Calculated properties

[DD-RSH-CAM with spin-orbit coupling] tetragonal GaBe2CuS4 (space group I-42m, No. 121): theoretical excess of the least direct gap over the band gap by DD-RSH-CAM = 0.12 eV
[DD-RSH-CAM with spin-orbit coupling] orthorhombic ZnMg2SeS2 (space group Cmc21, No. 36): theoretical excess of the least direct gap over the band gap by DD-RSH-CAM = 0.00 eV
[DD-RSH-CAM with spin-orbit coupling] trigonal ordered CdTe0.8S0.2 (space group P3m1, No. 156): theoretical excess of the least direct gap over the band gap by DD-RSH-CAM = 0.00 eV
[DD-RSH-CAM with spin-orbit coupling] tetragonal ordered Mg0.5Hg0.5SiP2 (space group I-4, No. 82): theoretical excess of the least direct gap over the band gap by DD-RSH-CAM = 0.00 eV
[DD-RSH-CAM with spin-orbit coupling] Lu3AlO6 (space group R-3): theoretical excess of the least direct gap over the band gap by DD-RSH-CAM = 0.17 eV
[DD-RSH-CAM with spin-orbit coupling] tetragonal MgCu2GeSe4 (space group I-42m, No. 121): theoretical excess of the least direct gap over the band gap by DD-RSH-CAM = 0.00 eV
[DD-RSH-CAM with spin-orbit coupling] orthorhombic In2MgS4 (space group Imma, No. 74): theoretical excess of the least direct gap over the band gap by DD-RSH-CAM = 0.00 eV
[DD-RSH-CAM with spin-orbit coupling] rhombohedral ScLa3S6 (space group R-3, No. 148): theoretical excess of the least direct gap over the band gap by DD-RSH-CAM = 0.09 eV
[DD-RSH-CAM with spin-orbit coupling] tetragonal InCd2CuS4 (space group I-42m, No. 121): theoretical excess of the least direct gap over the band gap by DD-RSH-CAM = 0.00 eV
[DD-RSH-CAM with spin-orbit coupling] tetragonal ordered CaTe0.75S0.25 (space group P-4m2, No. 115): theoretical excess of the least direct gap over the band gap by DD-RSH-CAM = 0.00 eV
[DD-RSH-CAM with spin-orbit coupling] orthorhombic SnAg2BaS4 (space group I222, No. 23): theoretical excess of the least direct gap over the band gap by DD-RSH-CAM = 0.63 eV
[DD-RSH-CAM with spin-orbit coupling] monoclinic ScBiCa2O6 (space group P21/c, No. 14): theoretical excess of the least direct gap over the band gap by DD-RSH-CAM = 0.19 eV
[DD-RSH-CAM] orthorhombic C4N6 (space group Cmce, No. 64): theoretical excess of the least direct gap over the band gap by DD-RSH-CAM = 0.00 eV
[DD-RSH-CAM with spin-orbit coupling] rock-salt GaN (space group Fm-3m, No. 225): theoretical excess of the least direct gap over the band gap by DD-RSH-CAM = 1.81 eV
[DD-RSH-CAM with spin-orbit coupling] rhombohedral ScMg2SbO6 (space group R3, No. 146): theoretical excess of the least direct gap over the band gap by DD-RSH-CAM = 0.04 eV
[DD-RSH-CAM] TiS2 (space group P-3m1): theoretical excess of the least direct gap over the band gap by DD-RSH-CAM = 0.57 eV
[DD-RSH-CAM with spin-orbit coupling] Ca5Ga6O14 (space group Cmc21): theoretical excess of the least direct gap over the band gap by DD-RSH-CAM = 0.00 eV
[DD-RSH-CAM] triclinic Ti3Sc4O12 (space group P-1, No. 2): theoretical excess of the least direct gap over the band gap by DD-RSH-CAM = 0.08 eV
[DD-RSH-CAM with spin-orbit coupling] sulvanite-type TaCu3S4 (space group P-43m, No. 215): theoretical excess of the least direct gap over the band gap by DD-RSH-CAM = 0.57 eV
[DD-RSH-CAM with spin-orbit coupling] orthorhombic In5As3Se3 (space group Pmm2, No. 25): theoretical excess of the least direct gap over the band gap by DD-RSH-CAM = 0.00 eV
[DD-RSH-CAM with spin-orbit coupling] Cu2MgSiTeSe3 (space group Cm): theoretical excess of the least direct gap over the band gap by DD-RSH-CAM = 0.00 eV
[DD-RSH-CAM with spin-orbit coupling] monoclinic In2ZnAg2S5 (space group Cm, No. 8): theoretical excess of the least direct gap over the band gap by DD-RSH-CAM = 0.00 eV
[DD-RSH-CAM with spin-orbit coupling] monoclinic Cd2CaSe3 (space group Cc, No. 9): theoretical excess of the least direct gap over the band gap by DD-RSH-CAM = 0.00 eV
[DD-RSH-CAM with spin-orbit coupling] orthorhombic TiBi2O5 (space group Cmc21, No. 36): theoretical excess of the least direct gap over the band gap by DD-RSH-CAM = 0.02 eV